Computed values

(10-2)-oriented monoclinic ReMoSi₂ surface [P2₁, #4] by DFT-r2SCAN → surface energy 2.5 J/m²
tetragonal Al₂Zn₃Si₇Se₄ [P-4m2, #115] by DFT-r2SCAN → magnetic moment 0.0 Bohr magnetons per atom
tetragonal SrTiO3 [I4/mcm], (010) surface by r2SCAN+rVV10 → surface energy 1.4 J/m²
Pb3Cu8ZnO8 [P2/c] by r2SCAN+U → bulk modulus B0 66 GPa
SrMg2N2 [P-3m1] by DFT-r2SCAN → bulk modulus B0 102 GPa
TiSe2S [P21/m] by vdW-DF-cx → mean atomic volume 20 Å^3/atom
tetragonal AgCu₃ [P4/nmm, #129] by r2SCAN, with independent particles → Im(ñ) of the film at 248 nm 1.82, refractive index n of the film at 248 nm 1.50
cubic ordered In₁.₅Ga₀.₅O₃ [Ia-3, #206] by DFT-HSE06 → mean atomic volume 12 Å^3/atom
GaAl4P5 [Imm2] by r2SCAN+rVV10 → κL along a at 300 K (BTE, r2SCAN) 55.53 W/(m K), lattice thermal conductivity along the b axis at 300 K (BTE, r2SCAN) 33.41 W/(m K), r2SCAN BTE lattice thermal conductivity along c at 300 K 42.39 W/(m K), κ-weighted median phonon MFP (r2SCAN, BTE, 300 K) 321.5 nm, r2SCAN-BTE orientationally averaged lattice thermal conductivity at 300 K in the isotopically pure limit 44.48 W/(m K), four-phonon contribution to the total scattering rate of heat-carrying phonons at 300 K (BTE, r2SCAN) 6.1 %
monoclinic Hf₃AlS₆ [C2/m, #12] by r2SCAN+rVV10 → ΔEf -1.6 eV/atom
CuReO4 [P3121] by r2SCAN+U → calculated minimum direct energy gap 2.23 eV
tetragonal AlLiSiS₄ [I-4, #82] by time-dependent r2SCAN → main peak position of the TDDFT energy-loss function 19.1 eV